First-principles data

At the DFT (PBEsol) level, monoclinic IrO2PtRaSe4 (C2) (remark: doubtful: the cell and its end members may not have kept one structure) shows an energy relative to the composition-weighted average of RaIrPtO6 and RaIrPtSe6 in their P312 forms of -0.033 meV atom⁻¹.